zinc oxide, Mn at the Zn position (MnZn), charge 0, spin 5/2, about C3v symmetry by HSE06 → integrated spin density summed over all Mn sites 4.63 electrons, integrated spin density summed over all O sites 0.32 electrons, integrated spin density summed over all Zn sites 0.05 electrons